Simulation summary

Nb4Mo8IrRh3 (#8) / r2SCAN+SOC (remark: doubtful: it includes the strain energy of another functional's geometry) / E_mix (ref. NbMo2Ir and NbMo2Rh, both Ama2): -0.963 meV per atom
Nb2Mo4IrRh (#6) / HISS (remark: doubtful: it includes the strain energy of another functional's geometry) / E_mix (ref. NbMo2Ir and NbMo2Rh, both Ama2): -2.019 meV per atom